crystal & system & functional & remark & core-level Hf 4f7/2 binding energy (from the vacuum level of the adsorbate-free surface, calibrated to one measured line) [eV] \\
\hline
hydroxylated monoclinic HfO₂ (1̄11) facet with 2.3 terminal OH and 2.3 μ-OH groups per nm² & surface Hf atom (bonded to 6 O, and to F of the adsorbate; 1.7 Å below the adsorbate-free surface's top heavy atom; Hf-O 2.12 to 2.26 Å, Hf-adsorbate F 1.97 Å; one of 2 alike) beside reacted NF3 (split into FN (on O) and 2 × F (on Hf)), surface coverage 0.76 nm⁻² & r2SCAN ΔSCF on r2SCAN+rVV10 geometries & its lab check passed, but had no case like this; its calibration, in a metal, may not carry over; other products may be lower; less sure for a transition metal in a compound & 21.37 \\